Computed values

Mg$_2$O$_5$Te [No. 15], Sb-for-Mg substitution, 1/12 substitution | DD-RSH-CAM (remark: doubtful) | computed widest gap in the density of states around E$_F$: 3.135 eV
AgAl$_2$Au$_2$Ca [No. 164], (11$\bar{2}$0) face, 11.1 Å thick layer | PBEsol | surface energy σ: 1.12 J/m^2
CaGeSr [No. 216], (110) face, 13.0 Å thick layer | PET-OMat-S+D3(BJ) (machine-learned potential) | surface energy σ: 0.72 J/m^2
Cl$_2$I$_2$Zr [No. 13], Se-for-Cl substitution, 1/12 substitution | LDA | total magnetization of the cell: 1 μ_B | maximum site-projected spin moment: 0.220 μ_B
ScHfMo4 [F-43m], neutral Mo-on-Hf antisite, 24-atom cell | r²SCAN | density of states within about 0.4 eV of the Fermi energy: 0.659 states/eV per atom
Al$_2$C$_4$Ta$_3$Zr$_3$ [No. 156], neutral Al antisite on the Ta site (site 2 of 3), 36-atom supercell | HISS | density of states within about 0.4 eV of the Fermi energy: 0.262 states/eV per atom
P$_2$S$_7$ [No. 2], neutral S monovacancy (site 1 of 7), supercell of 36 atoms, under phosphorus-rich conditions | rVV10 | formation energy: 1.23 eV
Au$_2$La$_3$Si$_4$ [No. 12], (010) face, 4.2 Å thick layer | r²SCAN | surface energy σ: 1.20 J/m^2
MgCd2Hg2S5 [I-4m2], Sb substituting for Mg, 1 in 5 | r2SCAN+SOC (remark: doubtful: it includes the strain energy of another functional's geometry) | substitutional energy: 4.67 eV
B$_3$V [No. 166], neutral vanadium monovacancy, 32-atom supercell | mBEEF | density of states within about 0.4 eV of the Fermi energy: 0.273 states/eV per atom
Ba$_4$Ca$_2$Sr$_3$ [No. 12] | PET-MAD-S 1.6 (machine-learned potential) (remark: without LO-TO splitting) | highest phonon wavenumber at q = 0 (without LO–TO splitting): 116 cm^-1
Mo$_2$RuV$_3$ [No. 65] | r²SCAN | computed E$_{gap}$: 0.00 eV